LAK ΔSCF on r2SCAN geometries run on low-density amorphous InGaZnO₄ (5.24 g/cm³), Ga atom (neighbours O at 1.83, 1.84 and 1.89 Å; H at 1.59 Å; nearest metal Zn at 3.09 Å; 1.59 Å from the defect) at an O vacancy holding one H (charge -1; as H on metal; the missing O was bonded to 2 In, 1 Ga and 1 Zn; nearest metals Zn at 1.8 Å, Ga at 1.9 Å, In at 2.0 Å, In at 2.6 Å and In at 3.8 Å) (remark: not checked against measurements; a learned potential made the glass; it may ionize in a larger cell; metals trap two of the electrons, and in HSE06 such forms are almost never as stable as charge +1; without the cell's charged background, about 0.2 eV higher per unit of positive charge) finished: Ga 2p core-level binding energy shift relative to the Ga average in the defect-free film = -0.22 eV
DFT-r2SCAN run on α-quartz SiO2 in P3221, C on Si's site next to F on O's site, charge +1, C1 symmetry, atom: the defect's C, with 3 O as neighbours finished: largest eigenvalue of the on-site force-constant matrix (all other atoms held fixed) = 76.2 eV/Å², middle eigenvalue of the on-site force-constant matrix with all other atoms held fixed = 72.8 eV/Å², self-force constant along the softest principal axis with the rest of the lattice frozen = 20.3 eV/Å²
transition-state theory on optB88-vdW//r2SCAN+rVV10 run on clean Ru(0001), bis(cyclopentadienyl)ruthenium adsorbed on a full inhibitor layer of acetic acid (bound by AcOH → C2H3O2* + ½ H2; 7.6 per nm²), simulation cell cross-section 1.57 nm² (remark: not checked against measurements; with estimated vibrations) finished: log10(k_des/s⁻¹) for molecular desorption at 150 °C = 12.1, log10(k_des/s⁻¹) for molecular desorption at 250 °C = 12.9